Computed values

NaMoW2Se3 [P21/m]
functional: r²SCAN
⟨d_NN⟩ (Na site, 12-fold coordination): 3.417 Å

sodium hydrogen selenide [Cc]
functional: GGA-PBEsol
⟨d_NN⟩ (Na site, 12-fold coordination): 3.343 Å